Calculated properties

Compound & Symmetry & System & Functional & Remark & Result \\
\hline
K$_4$CdBi$_2$ & R-3m & (11-20) surface plane, t$_{film}$ = 15.2 Å & HSE06 & - & mean nearest-neighbour distance 3.211 Å; slab thickness between the outermost nuclei 12.35 Å; separation of the closest pair of atoms 2.739 Å \\
UCo$_3$ & C2/m & Ni replacing Co (Ni$_{Co}$) (site 1 of 3), 1-in-27 replacement & r2SCAN+rVV10 & - & density of electronic states g(E) within roughly 0.4 eV on either side of the Fermi level 1.417 states/eV per atom \\
beta-RbCuC$_2$ & - & (110) surface plane, t$_{film}$ = 12.6 Å & optB88-vdW & - & CBM depth below vacuum 2.61 eV \\
TaMnNi$_6$ & P4/mmm & - & MACE-MPA-0 (machine-learned potential) & - & average volume per atom 12.0 Å^3/atom \\
Co4NiAl5 & P4/mmm & - & PBEsol & - & ΔH$_f$ -0.62 eV per atom \\
Rb$_2$LiAsO$_4$ & P2$_1$ & Sr replacing Rb (Sr$_{Rb}$) (7-fold site), 1-in-8 replacement & r2SCAN+D4 & - & computed max. energy gap near E$_F$ 1.823 eV; computed occupied-unoccupied gap 1.013 eV \\
Zr$_3$RuAl$_3$Ge$_2$ & P31m & - & MS2 & - & density of electronic states g(E) within roughly 0.4 eV on either side of the Fermi level 0.520 states/eV per atom \\
Y$_3$PdAl$_5$ & P-62m & (10-10) surface plane, t$_{film}$ = 6.0 Å & PBEsol & - & density of electronic states g(E) within roughly 0.2 eV on either side of the Fermi level 1.039 states/eV per atom \\
MnFeGe & Pnma & - & HISS & - & computed energy band gap 0.00 eV \\
CdHgZn$_2$Te$_4$ & R3m & Ag replacing Zn (Ag$_{Zn}$) (site 2 of 2), 1-in-8 replacement & LDA & doubtful: it includes the strain energy of another functional's geometry & substitution energy 1.02 eV \\
V3Al & Pm-3n & - & HSE06 & - & density of electronic states g(E) within roughly 0.4 eV on either side of the Fermi level 0.700 states/eV per atom; spin polarization ratio near the Fermi energy -43.56 %; largest on-site spin moment 0.551 Bohr magnetons \\
Na$_2$Li$_2$HfO$_4$ & C2/m & neutral vacant Na site (Va$_{Na}$), 27 atoms/cell & mBJ & - & cell spin magnetic moment 1 Bohr magnetons; largest on-site spin moment 0.447 Bohr magnetons \\